First-principles data

| Compound | Space group | Functional | Remark | Net magnetic moment [μB/atom] |
|---|---|---|---|---|
| monoclinic copper(II) fluoride | - | rVV10 | in its own antiferromagnetic order | 0.00 |
| BaO11V6 | No. 194 | AM05 | in its own antiferromagnetic order | 0.00 |
| CeB6 | Pm-3m | r2SCANh | - | 0.17 |
| D022 Pd3Ta | No. 139 | AM05 | - | 0.00 |
| VOCl (vanadium(III) oxychloride) | No. 59 | B3LYP | it relaxed far from the starting structure; in its own antiferromagnetic order | 0.00 |
| B6LaNi12 | No. 36 | rVV10 | - | 0.00 |
| CdCl2-type CoCl2 | R-3m | BLYP | it relaxed far from the starting structure | 1.00 |
| GdRh2Si2 | I4/mmm | r2SCAN0 | in its own antiferromagnetic order | 0.00 |
| Ni2SnTi | No. 225 | optB86b-vdW | - | 0.00 |
| CuCrO2 (cuprous chromite) | No. 166 | PBE | in its own antiferromagnetic order | 0.00 |
| ferrosilite (ferrous metasilicate) | No. 61 | RPBE | in its own antiferromagnetic order | 0.00 |
| zinc blende copper(I) fluoride | - | PBE | - | 0.04 |